Simulation summary

Co3Li2B2(1 1 0) (space group Pbam) by the study of adsorption in HSE06+D4 (starting from r²SCAN's structures) -> energy change on hydrogen adsorption using the HSE06 hybrid functional with Grimme's D4 dispersion -1.05 eV
Bi2O2Se (bismuth oxyselenide) (space group I4/mmm) by r²SCAN+D4 -> total magnetic moment per atom 0.00 μB per atom
NbTa6 (space group R-3) by r2SCAN -> F adsorption energy (r2SCAN) -2.162 eV
Ca4IrO6 (space group R-3c) by r2SCAN -> bulk modulus 121 GPa